Crystal & Symmetry & Case & Theory & Remark & Result \\
\hline
PdCrTe4 & P2/m & - & r2SCAN & - & formation energy -0.35 eV per atom \\
Ni$_6$VGe & P4/mmm, No. 123 & (112) surface, non-spin-polarized & r2SCAN & - & work function 4.99 eV \\
elpasolite Cs2NaScBr6 & Fm-3m & - & HSE06 & - & calculated band gap 4.54 eV \\
MnP-type PdGe & - & (011) surface & r2SCAN & on (011), O next to Ge, H to Pd & barrier to splitting adsorbed H2O in r2SCAN 0.95 eV; barrier to splitting gaseous H2O in r2SCAN 0.68 eV; energy of H2O's fragments side by side in r2SCAN -0.08 eV; transition-state energy for splitting H2O in r2SCAN 0.684 eV \\
FeAlO3 & R-3 & - & r²SCAN+U & - & bulk modulus 233 GPa \\
Ga$_{16}$Ir$_7$Ti$_6$ & Fm$\bar{3}$m, No. 225 & (100) surface & r2SCAN & - & work function 4.57 eV \\
Cu$_4$Hf$_3$Ge$_2$ & P$\bar{6}$2m, No. 189 & (10$\bar{1}$0) surface & learned potential, on a structure that it relaxed and DFT didn't & - & adsorption energy of CO by a learned potential, on a structure that it relaxed and DFT didn't -2.04 eV \\
SrLa4Pt4 & Pnma & - & r2SCAN & - & bulk modulus 71 GPa \\
BiScO4 & P2/c & O vacancy & the study of a defect (r²SCAN, against HSE06's band edges) & - & mid-gap formation energy of an O vacancy at the oxygen-poor limit 1.14 eV \\
LiAg3In & R-3m & - & r2SCAN & - & density 8.36 g/cm³; energy above competing phases 46 meV/atom; cohesive energy 2.65 eV/atom; states at Fermi level 0.27 per eV per atom \\
ScNdSb & I4/mmm, No. 139 & - & r²SCAN+rVV10 & - & volume 27.2 Å³ per atom \\
FeAl8Si7O28 & P1 & - & PBE0 & - & formation energy -2.88 eV per atom \\
beta-PtO$_2$ & Pnnm, No. 58 & N$_{\mathrm{i}}$ defect & r2SCAN & - & binding energy of one added N atom -3.73 eV; volume that one added N atom takes up 10.0 Å³; change of the cell's net moment with one N atom added 1 μB \\
Sm3AlO6 & R-3, #148 & - & HSE06 & 4f levels left out & calculated least direct gap 5.75 eV \\
Nb$_{12}$MnBi$_3$O$_{36}$ & P1, No. 1 & - & HSEsol & - & formation energy -2.53 eV per atom \\
Al$_3$Ca$_3$N$_5$ & P$\bar{1}$, No. 2 & - & r2SCAN & - & volume 13.2 Å³ per atom \\
ZnMg$_2$S$_3$ & Cc, No. 9 & Sb$_{\mathrm{S}}$ defect & r²SCAN, against HSE06's band edges & - & defect's donor level, below the conduction-band bottom 2.81 eV; defect's acceptor level, above the valence-band top 2.24 eV; defect's deepest level, from the nearer band edge 1.86 eV \\
rhombohedral Sb$_2$Te$_3$ & R$\bar{3}$m, No. 166 & - & r²SCAN+D4 & - & energy above competing phases -36 meV/atom \\
BeGd$_2$SrO$_5$ & Pnma, No. 62 & - & r2SCAN & the magnetic order is undecided & net magnetic moment 0.00 μB per atom \\
MnLiP$_3$O$_9$ & P$\bar{6}$c2, No. 188 & - & r²SCAN+U & - & largest atomic moment 4.34 μB; magnetisation 0.00 T; lead of parallel spins over the best other order -2 meV per magnetic atom \\
TaGaO$_4$ & C2/m, No. 12 & - & r2SCAN & - & density 6.98 g/cm³; energy above competing phases 14 meV/atom; cohesive energy 6.33 eV/atom \\
VMg$_4$O$_5$ & I4/m, No. 87 & start: r²SCAN & G0W0 from r²SCAN & - & band gap by G0W0 from r2SCAN 3.58 eV; least direct gap within one spin by G0W0 from r2SCAN 3.58 eV; splitting of the conduction edge between the spins by G0W0 from r2SCAN 0.00 eV; splitting of the valence edge between the spins by G0W0 from r2SCAN 0.00 eV \\
Ba$_2$SbH & R$\bar{3}$m, No. 166 & - & r²SCAN+rVV10 & - & formation energy -0.92 eV per atom \\
In$_8$Cu$_7$AgTe$_{16}$ & I$\bar{4}$, No. 82 & (114) surface & r2SCAN & - & surface energy 0.37 J/m² \\